First-principles data

crystal  system  functional  remark  interlayer spacing (between the lower Ru and the TaN) [Å]  shortest Ru-N distance (between the lower Ru and the TaN) [Å]
Ru(0001) / 7-atomic-plane TaN(111) (rock salt, N termination) / Ru(0001), with hcp Ru  lowest layer named first, shared in-plane supercell holding 4:3:4 surface cells, peak strain 0.3%, angle between close-packed rows across the lower interface 30°, across the upper 30°  r2SCAN  an idealized interface; a layer is distorted or partly rebuilt  2.81  3.28